DFT results

crystal, symmetry, system, theory, remark, substitutional energy [eV]
Ca3 Ge4 Ru4, "I-43m, cubic", "gallium replacing germanium (Ga_Ge), 1 in 12", r²SCAN+SOC, doubtful: it includes the strain energy of another functional's geometry, 0.52